DFT results

1. Ba$_{2}$Sn$_{3}$O$_{8}$ [C2/m], La$_\text{Ba}$, under the most favorable growth conditions for the defect: r2SCAN with HSE06 band edges (remark: further charges may be stable) charge-state +1 formation energy (E$_{F}$ at the VB maximum) -2.59 eV
2. Li$_{5}$TaO$_{5}$ [C2/m], Ti$_\text{Ta}$, under the most favorable growth conditions for the defect: r2SCAN with HSE06 band edges midgap formation energy -0.20 eV
3. Ba$_{2}$Pt [P-3m1]: r2SCAN+rVV10 zz component of the Ba electric-field-gradient tensor in its principal axis system -0.06 ×10²¹ V/m², abs(C$_{Q}$) for Ba 0.327 MHz, highest ν$_{NQR}$(Ba) 0.163 MHz, zz component of the Pt electric-field-gradient tensor in its principal axis system -1.67 ×10²¹ V/m², electric field gradient asymmetry η at the platinum nucleus 0.00
4. La2FeCo [R3m]: r2SCAN + SOC iron orbital moment m$_{orb}$ for S ∥ c 0.036 μB, local orbital moment on Fe for spin quantisation along the a axis 0.032 μB
5. SrCaN2 [C2/m], at 300 K: DFT (r2SCAN) median v$_{g}$ of heat-carrying phonons along the direction of lowest κ 2.1 km/s, median relaxation time τ of the heat carriers in the most thermally resistive direction 13 ps
6. LiSc$_{2}$Br$_{6}$ [C2/c]: r2SCAN+rVV10 shifted to the HSE06 gap direct contribution to the absorption coefficient at 589 nm 24 per μm
7. BaMnIrP$_{2}$ [I-4m2]: DFT (r2SCAN) abs(C$_{Q}$) for Mn 13.0 MHz, highest ν$_{NQR}$(Mn) 3.89 MHz, zz component of the Ir electric-field-gradient tensor in its principal axis system 15.7 ×10²¹ V/m², electric field gradient asymmetry η at the iridium nucleus 0.01, abs(C$_{Q}$) for Ir 310 MHz, highest ν$_{NQR}$(Ir) 155 MHz
8. V$_{2}$O$_{5}$ [Cc], Si$_\text{V}$, position 4a, x/a = 0, y/b = 0.13, z/c = 0: DD-RSH-CAM (remark: further charges may be stable) donor level (1+/0) above E$_{v}$ 1.40 eV, donor level (1+/0) below E$_{c}$ 2.81 eV
9. monoclinic AlNbO$_{4}$, Nb$_\text{i}$: r2SCAN with HSE06 band edges ZPL position for electron capture by a center of charge +4 2.61 eV, Franck-Condon shift d$_{FC}$ for capture of an electron by a center of charge +4 0.80 eV, mean energy of the phonons coupled to electron capture by a center of charge +4 66 meV, photoluminescence peak energy for radiative recombination of a conduction-band electron with the defect in charge state +4 1.80 eV, FWHM at 300 K of the luminescence from electron capture by a centre of charge +4 0.58 eV
10. ordered Zr$_{0.2}$Ti$_{0.8}$ [I4/m]: DFT (r2SCAN) mean atoms-in-molecules (AIM) charge on Zr -0.32 e, mean atoms-in-molecules (AIM) charge on Ti 0.13 e
11. La$_{6}$RuRhIn$_{2}$ [R-3]: DFT (r2SCAN) ratio of bulk to shear moduli (K/G) 2.89
12. Ba$_{2}$PdAu [P2$_{1}$/m]: DFT (r2SCAN) zz component of the Au electric-field-gradient tensor in its principal axis system 19.0 ×10²¹ V/m², electric field gradient asymmetry η at the gold nucleus 0.33
13. monoclinic ZrO$_{2}$ [P2$_{1}$/c], Cl$_\text{O}$-Si$_\text{Zr}$ complex: hybrid DFT (HSE06) (remark: the host may rearrange around Cl_O–Si_Zr(+3)) metastable transition level (4+/3+) above E$_{v}$ 0.23 eV
14. tetragonal Ca$_{4}$As$_{2}$O (001)/SiO$_{2}$ (110) [I-42d] junction: r2SCAN+rVV10 separation work 0.50 J m⁻², interfacial dipole -1.53 eV
15. Cs$_{3}$RbAu$_{2}$P$_{2}$ [Pm]: r2SCAN+rVV10 abs(C$_{Q}$) for Au 801 MHz, highest ν$_{NQR}$(Au) 400 MHz
16. Sr$_{2}$AuZn$_{4}$Ga$_{3}$ [P-4m2]: DFT (r2SCAN) abs(C$_{Q}$) for Au 163 MHz, highest ν$_{NQR}$(Au) 81.5 MHz
17. V2CrMn5B2 [P4/mbm]: r2SCAN + SOC chromium orbital moment m$_{orb}$ for S ∥ c -0.013 μB, local orbital moment on Cr for spin quantisation along the a axis -0.011 μB
18. sillenite Bi$_{12}$GeO$_{20}$ (110) on a cubic HfO$_{2}$ (110) substrate: r2SCAN+rVV10 with HSE06 band edges (remark: this method missed its lab check) conduction band offset of Bi$_{12}$GeO$_{20}$ with respect to HfO$_{2}$ -1.53 eV
19. CeYCu$_{2}$O$_{2}$Se$_{2}$ [P4mm]: DFT (r2SCAN) number of electrons in occupied 5d states per Ce atom 1.3, barycentre of the filled part of the Ce 5d band referenced to the valence band edge E$_{v}$ -5.30 eV, number of electrons in occupied 4f states per Ce atom 1.2, barycentre of the filled part of the Ce 4f band referenced to the valence band edge E$_{v}$ -0.59 eV, number of electrons in occupied 4d states per Y atom 1.3, barycentre of the filled part of the Y 4d band referenced to the valence band edge E$_{v}$ -5.34 eV
20. Sr2Zn2O2SeS [P3m1], Fe on Zn's site, site 1c at 2/3 1/3 0.26: r2SCAN with HSE06 band edges acceptor level (0/1−) below E$_{c}$ 0.06 eV
21. Hf$_{2}$IrZn [P2$_{1}$/m], 193Ir Mössbauer effect: DFT (r2SCAN) electric quadrupole splitting at the iridium nucleus 5.04 mm/s, zz component of the Ir electric-field-gradient tensor in its principal axis system 32.3 ×10²¹ V/m², electric field gradient asymmetry η at the iridium nucleus 0.29
22. Ba3Ir4Sn16 [I4/mmm], 193Ir Mössbauer spectrum: DFT (r2SCAN) electric quadrupole splitting at the iridium nucleus 0.85 mm/s, zz component of the Ir electric-field-gradient tensor in its principal axis system 5.04 ×10²¹ V/m², electric field gradient asymmetry η at the iridium nucleus 0.78
23. La2ZrFe9 [R-3m]: r2SCAN + SOC zirconium orbital moment m$_{orb}$ for S ∥ c -0.031 μB, local orbital moment on La for spin quantisation along the a axis -0.013 μB, local orbital moment on Zr for spin quantisation along the a axis -0.026 μB
24. LaCrAs$_{2}$ [R-3m]: r2SCAN + SOC chromium orbital moment m$_{orb}$ for S ∥ c -0.001 μB, arsenic orbital moment m$_{orb}$ for S ∥ c 0.002 μB, local orbital moment on Cr for spin quantisation along the a axis -0.004 μB, local orbital moment on As for spin quantisation along the a axis 0.002 μB